Simulation summary

NiO bulk phase [Fm-3m], etch reaction NiO(s) + 2 HCl(g) + 2 NH3(g) → NiCl2(NH3)2(g) + H2O(g) by r²SCAN+rVV10 (remark: another spin state is close in energy) → overall reaction energy per atom removed -1.38 eV
adsorbate-free α-Al2O3(0001), reaction Al* + 3 HCl(g) + CH3CN(g) → Al vacancy holding 3 H + AlCl3(CH3CN)(g) at a top Al atom (originally bonded to 3 O), 1.37 nm² surface cell by r²SCAN+rVV10 (remark: not checked against measurements) → overall reaction energy per atom removed -2.70 eV
β-ZrF4(100) with one added ZrF4 unit, reaction Zr* + 4 F* + 4 iPrOH(g) → Zr(OiPr)4(g) + 4 HF(g) at the added Zr atom (originally bonded to 6 F), 1.54 nm² cell by HSE06-D3(BJ)//r²SCAN+rVV10 (remark: r2SCAN+rVV10 missed its lab check on which materials etch) → overall reaction energy per atom removed 3.20 eV
(111) CdF2, reaction Cd* + 2 F* + HBr(g) → Cd vacancy + CdFBr(g) + HF(g) at a top Cd atom (originally bonded to 7 F), 1.50 nm² surface cell by r²SCAN+rVV10 (remark: this method missed its lab check on which materials etch) → overall reaction energy per atom removed 3.69 eV
HfF4(100) with one added HfF4 unit, reaction Hf* + 4 F* + 4 C2H6(g) → Hf(C2H5)4(g) + 4 HF(g) at the added Hf atom (originally bonded to 6 F), 1.52 nm² surface cell by r²SCAN+rVV10 (remark: this method missed its lab check on which materials etch) → overall reaction energy per atom removed 12.27 eV
(10-10) LaCl3, reaction La* + 3 Cl* + 2 H2O(g) → La vacancy + LaCl(OH)2(g) + 2 HCl(g) at a top La atom (originally bonded to 8 Cl), 1.96 nm² surface cell by RPBE//r²SCAN+rVV10 (remark: r2SCAN+rVV10 missed its lab check on which materials etch) → overall reaction energy per atom removed 3.34 eV
SnF4 bulk phase [I4/mmm], etch reaction SnF4(s) + 2 CH3CN(g) → SnF4(CH3CN)2(g) by rev-vdW-DF2//r²SCAN+rVV10 (remark: only r2SCAN+rVV10 has a lab check's verdict) → overall reaction energy per atom removed 0.30 eV
MgF2 bulk phase [P42/mnm], etch reaction MgF2(s) + 2 H2O(g) → Mg(OH)2(g) + 2 HF(g) by HSE06-D3(BJ)//r²SCAN+rVV10 (remark: only r2SCAN+rVV10 has a lab check's verdict) → overall reaction energy per atom removed 5.56 eV
δ-ZnCl2(100), reaction Zn* + 2 Cl* + H2O(g) → Zn vacancy + ZnCl(OH)(g) + HCl(g) at a top Zn atom (originally bonded to 4 Cl), 1.82 nm² cell by r²SCAN+rVV10 (remark: this method missed its lab check on which materials etch) → overall reaction energy per atom removed 3.55 eV
fluorinated monoclinic HfO2(-111), with 18.3 F per nm², reaction Hf* + 4 F* + H(Me2amd)(g) → Hf vacancy + HfF3(Me2amd)(g) + HF(g) (Me2amd = N,N'-dimethylacetamidinate) at a top Hf atom (originally bonded to 6 F; already out on the surface, 6.3 Å from its lattice site), in a rebuilt form of the surface, 1.31 nm² cell by rev-vdW-DF2//r²SCAN+rVV10 (remark: r2SCAN+rVV10 missed its lab check on which materials etch; the surface has many rebuilt forms, and lower ones may exist; the surface is metastable, as it has a lower form) → overall reaction energy per atom removed 2.26 eV
fluorinated MgO(111), with 13.1 F per nm², reaction Mg* + 2 F* + 2 Al(CH3)3(g) → Mg vacancy + Mg(CH3)2(g) + 2 AlF(CH3)2(g) at a top Mg atom (originally bonded to 3 O and 3 F), 1.22 nm² cell by r²SCAN+rVV10 (remark: this method missed its lab check on which materials etch) → overall reaction energy per atom removed 7.08 eV
(10-14) CoCl2, reaction Co* + 2 Cl* + 2 Hdmae(g) → Co vacancy + Co(dmae)2(g) + 2 HCl(g) (dmae = 2-dimethylaminoethoxide) at a top Co atom (originally bonded to 5 Cl), 1.49 nm² surface cell by rev-vdW-DF2//r²SCAN+rVV10 (remark: r2SCAN+rVV10 missed its lab check on which materials etch) → overall reaction energy per atom removed 1.47 eV
bare rutile-phase SnO2(110) slab, reaction Sn* + 4 CH3SH(g) → Sn vacancy holding 4 H + Sn(SCH3)4(g) at a top Sn atom (originally bonded to 5 O), 1.29 nm² surface cell by ωB97M-V//r²SCAN+rVV10 (remark: r2SCAN+rVV10 missed its lab check on which materials etch; sensitive to the slab's thickness) → overall reaction energy per atom removed -2.18 eV
bare beta-Ga2O3(010), reaction Ga* + 3 HCl(g) + 2 N2H4(g) → Ga vacancy holding 3 H + GaCl3(N2H4)2(g) at a top Ga atom (originally bonded to 3 O), 1.37 nm² surface cell by RPBE//r²SCAN+rVV10 (remark: not checked against measurements; the surface is metastable, as it has a lower form) → overall reaction energy per atom removed -5.45 eV
CoO bulk phase [Fm-3m], etch reaction CoO(s) + 2 HCl(g) + pyridine(g) → CoCl2(py)(g) + H2O(g) (py = pyridine) by rev-vdW-DF2//r²SCAN+rVV10 (remark: only r2SCAN+rVV10 has a lab check's verdict) → overall reaction energy per atom removed -0.87 eV
MnCl2(10-14), reaction Mn* + 2 Cl* + CH3SH(g) → Mn vacancy + MnCl(SCH3)(g) + HCl(g) at a top Mn atom (originally bonded to 5 Cl), 1.58 nm² cell by rev-vdW-DF2//r²SCAN+rVV10 (remark: r2SCAN+rVV10 missed its lab check on which materials etch) → overall reaction energy per atom removed 2.96 eV
(100) LiF, reaction Li* + F* + 2 THF(g) → Li vacancy + LiF(THF)2(g) at a top Li atom (originally bonded to 5 F), 1.18 nm² surface cell by RPBE//r²SCAN+rVV10 (remark: not checked against measurements) → overall reaction energy per atom removed 2.15 eV
α-AlF3(01-12) at its sixfold site, reaction Al* + 3 F* + TMEDA(g) → Al vacancy + AlF3(TMEDA)(g) (TMEDA = tetramethylethylenediamine) at a top Al atom (originally bonded to 6 F), 1.92 nm² cell by RPBE//r²SCAN+rVV10 (remark: not checked against measurements) → overall reaction energy per atom removed 2.00 eV
bare CaO(100) surface, reaction Ca* + 2 HCl(g) + CO(g) → Ca vacancy holding 2 H + CaCl2(CO)(g) at a top Ca atom (originally bonded to 5 O), 1.37 nm² surface cell by RPBE//r²SCAN+rVV10 (remark: not checked against measurements) → overall reaction energy per atom removed -0.58 eV
(110) CuCl, reaction Cu* + Cl* + 2 PMe3(g) → Cu vacancy + CuCl(PMe3)2(g) at a top Cu atom (originally bonded to 3 Cl), 1.60 nm² surface cell by RPBE//r²SCAN+rVV10 (remark: not checked against measurements; the whole slab distorted, so it may not be the real surface) → overall reaction energy per atom removed -0.94 eV
clean Sc2O3(111) surface of the bixbyite phase, reaction Sc* + 3 H(Me2amd)(g) → Sc vacancy holding 3 H + Sc(Me2amd)3(g) (Me2amd = N,N'-dimethylacetamidinate) at a top Sc atom (originally bonded to 5 O), 1.67 nm² surface cell by r²SCAN+rVV10 (remark: this method missed its lab check on which materials etch) → overall reaction energy per atom removed 0.85 eV
PbF2 bulk phase [Fm-3m], etch reaction PbF2(s) + 2 PMe3(g) → PbF2(PMe3)2(g) by RPBE//r²SCAN+rVV10 (remark: only r2SCAN+rVV10 has a lab check's verdict) → overall reaction energy per atom removed 0.63 eV
bulk CrF3 [R-3c], etch reaction CrF3(s) + 3 Hhfac(g) → Cr(hfac)3(g) + 3 HF(g) by HSE06-D3(BJ)//r²SCAN+rVV10 (remark: only r2SCAN+rVV10 has a lab check's verdict) → overall reaction energy per atom removed 0.83 eV
chlorine-terminated m-HfO2(-111) with a Cl surface density of 9.2 nm⁻², reaction Hf* + 4 Cl* + 3 H2O(g) → Hf vacancy + HfCl(OH)3(g) + 3 HCl(g) at a top Hf atom (originally bonded to 4 O and 3 Cl), 1.31 nm² surface cell by ωB97M-V//r²SCAN+rVV10 (remark: r2SCAN+rVV10 missed its lab check on which materials etch; includes the strain of a crowded layer; may include a rearrangement of the surface) → overall reaction energy per atom removed 2.63 eV
ScF3 bulk phase [Pm-3m], etch reaction ScF3(s) + CF3COOH(g) → ScF2(CF3COO)(g) + HF(g) by RPBE//r²SCAN+rVV10 (remark: only r2SCAN+rVV10 has a lab check's verdict) → overall reaction energy per atom removed 2.29 eV
GaF3(01-12) at its sixfold site, reaction Ga* + 3 F* + 3 Hhfac(g) → Ga vacancy + Ga(hfac)3(g) + 3 HF(g) at a top Ga atom (originally bonded to 6 F), 2.01 nm² cell by HSE06-D3(BJ)//r²SCAN+rVV10 (remark: r2SCAN+rVV10 missed its lab check on which materials etch) → overall reaction energy per atom removed 2.68 eV
YF3(010) with one added YF3 unit, reaction Y* + 3 F* + SiCl4(g) → YF2Cl(g) + SiFCl3(g) at the added Y atom (originally bonded to 6 F), 1.66 nm² surface cell by rev-vdW-DF2//r²SCAN+rVV10 (remark: r2SCAN+rVV10 missed its lab check on which materials etch) → overall reaction energy per atom removed 2.59 eV
five-coordinate site of FeF3(01-12), reaction Fe* + 3 F* + 2 Al(CH3)3(g) → Fe vacancy + FeF(CH3)2(g) + 2 AlF(CH3)2(g) at a top Fe atom (originally bonded to 5 F), 1.33 nm² surface cell by HSE06-D3(BJ)//r²SCAN+rVV10 (remark: r2SCAN+rVV10 missed its lab check on which materials etch) → overall reaction energy per atom removed 2.77 eV
BaF2 bulk phase [Fm-3m], etch reaction BaF2(s) + NH3(g) → BaF2(NH3)(g) by r²SCAN+rVV10 → overall reaction energy per atom removed 3.34 eV
La2O3 bulk phase [P-3m1], etch reaction 1/2 La2O3(s) + 3 HCl(g) + CO(g) → LaCl3(CO)(g) + 1.5 H2O(g) by HSE06-D3(BJ)//r²SCAN+rVV10 (remark: only r2SCAN+rVV10 has a lab check's verdict) → overall reaction energy per atom removed 0.11 eV
bulk ZnF2 [P42/mnm], etch reaction ZnF2(s) + 2 Hacnac(g) → Zn(acnac)2(g) + 2 HF(g) (acnac = 4-iminopent-2-en-2-olate) by rev-vdW-DF2//r²SCAN+rVV10 (remark: only r2SCAN+rVV10 has a lab check's verdict) → overall reaction energy per atom removed 1.48 eV
PdCl2 bulk phase [Pnnm], etch reaction PdCl2(s) + N2H4(g) → PdCl2(N2H4)(g) by r²SCAN+rVV10 → overall reaction energy per atom removed 0.89 eV